Simulation summary

formula & space group & method & remark & formation energy referenced to the I-42m phases of CrAg$_3$S$_4$ and MoAg$_3$S$_4$ [meV/atom] \\
\hline
CrMoAg$_6$S$_8$ & Amm2, orthorhombic & OFR2 & doubtful: it includes the strain energy of another functional's geometry & -22.17 \\